{"formula": "AgAs4Ir3La2", "sg": "P-4m2, tetragonal", "xc": "r2SCAN", "electrons per atom (filled shells, La 5d)": 2.2, "band centre from the Fermi level (filled shells, La 5d) [eV]": -2.90, "electrons per atom (filled shells, La 4f)": 0.2, "band centre from the Fermi level (filled shells, La 4f) [eV]": -1.82, "electrons per atom (filled shells, Ir 5d)": 8.0, "band centre from the Fermi level (filled shells, Ir 5d) [eV]": -2.99}
{"formula": "PdTa", "sg": "P4/nmm, tetragonal", "xc": "r2SCAN", "mean Bader charge (Ta) [e]": 0.85, "mean Bader charge (Pd) [e]": -0.85}
{"formula": "I3InSr", "sg": "Cmcm, orthorhombic", "xc": "r2SCAN+rVV10", "field gradient Vzz (Sr) [×10²¹ V/m²]": 1.14, "field gradient's asymmetry (Sr)": 0.05, "quadrupole coupling size (Sr) [MHz]": 8.38, "highest NQR line (Sr) [MHz]": 1.40, "field gradient Vzz (In) [×10²¹ V/m²]": 3.12, "field gradient's asymmetry (In)": 0.28}
{"formula": "Ag2CeCs2Se4", "sg": "C2/m, monoclinic", "xc": "r2SCAN+rVV10", "electron mass (along b) [m_e]": 8.8}
{"formula": "Nb12Sn3Sb", "sg": "Pmmm", "xc": "r2SCAN", "bulk modulus [GPa]": 173}
{"formula": "Ga2HfNi4Sc", "sg": "P-6m2, hexagonal", "xc": "r2SCAN", "bulk modulus [GPa]": 151}
{"formula": "AlAu4CaZn2", "sg": "R-3m, rhombohedral", "xc": "r2SCAN", "plasma frequency [eV]": 6.55, "rms Fermi velocity [×10⁵ m/s]": 9.88, "resistivity times mean free path [×10⁻¹⁶ Ω m²]": 11.9, "lowest plasma frequency [eV]": 5.14, "highest plasma frequency [eV]": 7.15, "resistivity times mean free path along best axis [×10⁻¹⁶ Ω m²]": 10.2}
{"formula": "Cs5TlCl6", "sg": "C2/m", "xc": "r2SCAN+rVV10", "electrons per atom (filled shells, Cs 5p)": 6.0, "band centre from the valence band top (filled shells, Cs 5p) [eV]": -6.48, "electrons per atom (filled shells, Tl 6s)": 1.9, "band centre from the valence band top (filled shells, Tl 6s) [eV]": -2.88, "electrons per atom (filled shells, Tl 6p)": 0.7, "electrons per atom (filled shells, Cl 3p)": 5.8}